Calculated properties

Within r2SCAN, oxygen vacancy (V_O) close to the interface between amorphous Al2O3 and amorphous InGa3Zn2O8 (2.6 Å into the amorphous InGa3Zn2O8 from interface 1) (remark: one site in one model; shallow levels aren't counted; includes a wider rearrangement of the stack; a lower structure may be missing) is found to have a thermodynamically stable charge state for all Fermi levels in the gap of amorphous InGa3Zn2O8 of 2 e.

Within TASK, V_O with 2 added F near the a-HfO2/a-InGa3Zn2O8 interface (1.0 Å into the amorphous HfO2 from interface 1) (remark: one site in one model; shallow levels aren't counted) is found to have a thermodynamically stable charge state for all Fermi levels in the gap of amorphous InGa3Zn2O8 of 0.00 e.